tetragonal InScN2 (No. 123); LAK; mixing energy relative to ScN and InN in the Fm-3m structure 61.43 meV/atom